Calculated properties

Formula  System  Functional  Remark  Pd_Ti defect formation energy with chemical potentials from solid Pd and solid Ti [eV]  Segregation energy E_seg with respect to the same type of site at a depth of 4.5 Å (negative if this site is favoured) [eV]
Pd in place of one Ti atom 1.0 Å below the Si-terminated C49-TiSi2(021) surface  axes a < c < b  r2SCAN+rVV10 on rescaled rev-vdW-DF2 geometries  the same calculation in rev-vdW-DF2 missed its lab check on pure metals; the real surface would probably be partly covered by its own adatoms  1.26  -1.41